Formula  System  Method  Remark  Result
an O vacancy with added H near the interface of amorphous Al2O3 on amorphous InGa3Zn2O8  1.2 Å into the amorphous Al2O3 from interface 1  HISS  one site in one model; one charge is only metastable; the defect moves or rebonds away from this site; the same calculation in HSE06 missed its lab check  transition level above valence band of amorphous InGa3Zn2O8 (+1/0) 5.38 eV; transition level above valence band of amorphous InGa3Zn2O8 (+1/-1) 4.74 eV
substitutional Zn on an Hf site near the amorphous HfO2/amorphous InGa3Zn2O8 interface  layer: amorphous HfO2, distance from interface 1: 1.0 Å, bonded atoms: 5 O  TASK  one site in one model; the glass itself may hold the carrier; involves a charge at which the stack's own anions bond to each other; the same calculation in HSE06 missed its lab check  transition level above valence band of amorphous InGa3Zn2O8 (+1/0) 0.60 eV